r²SCAN run on amorphous InGaZnO4 (cooled at 270 K/ps), O atom (bonded to 2 In and 1 Ga; 2.49 Å from the defect) at an O vacancy (charge +2; the missing O was bonded to 2 In and 2 Zn; nearest metals In at 2.2 Å, In at 2.4 Å, Zn at 2.7 Å, Zn at 2.9 Å and Zn at 3.1 Å) (remark: not checked against measurements; a learned potential made the glass; without the cell's charged background, about 0.2 eV higher per unit of positive charge; with the core hole its sign may differ) finished: initial-state O 1s core-level shift (CLS) from the mean O binding energy in the defect-free film = 0.36 eV, change in the atom's initial-state O 1s binding energy on introducing the defect = 0.14 eV